- SrBiO2I (space group No. 63), -1.5% uniaxial strain along [100], other dimensions held: DFT (PBEsol) mean electron effective mass 0.53 m_e
- CdSnSi2O7 (space group No. 5), -1.5% biaxial strain in the (001) plane: DFT (PBEsol) mean electron effective mass 0.36 m_e
- Lu2ScAlO6 (space group No. 87), at 4 GPa: r2SCAN meta-GGA mean electron effective mass 0.86 m_e
- zirconium(IV) silicate (space group No. 115): DFT (PBE) mean electron effective mass 0.34 m_e